Calculated properties

1. Pb3Te4 (C2/m), no spin: r²SCAN+rVV10 density 7.49 g/cm³, cohesive energy of the solid 3.07 eV per atom, electronic density of states at the Fermi level N(EF) 0.007 per eV per atom
2. PaSc3 (P-6m2): r²SCAN density 6.22 g/cm³, energy above the convex hull of competing phases 40 meV per atom, cohesive energy of the solid 4.57 eV per atom, electronic density of states at the Fermi level N(EF) 1.44 per eV per atom
3. Ti2Al (I4/mcm): r²SCAN density 3.91 g/cm³, energy above the convex hull of competing phases 151 meV per atom, cohesive energy of the solid 4.51 eV per atom, electronic density of states at the Fermi level N(EF) 0.87 per eV per atom
4. V5C2 (C2/c): r²SCAN density 6.25 g/cm³, energy above the convex hull of competing phases 34 meV per atom, cohesive energy of the solid 5.94 eV per atom, electronic density of states at the Fermi level N(EF) 0.39 per eV per atom